Computed values

BaAs3 (space group P2_1/c) / DFT (PBEsol) / formation energy -0.60 eV/atom
CaAl2S4 (space group R-3m) / r2SCAN+D3(BJ) / formation energy -1.60 eV/atom
TaRh2Zn (space group P4/mmm) / HSE06 hybrid DFT / formation energy -0.66 eV/atom
Cu2ZnTiS2Se2 (space group Fmm2) / r2SCAN+rVV10 / formation energy -0.82 eV/atom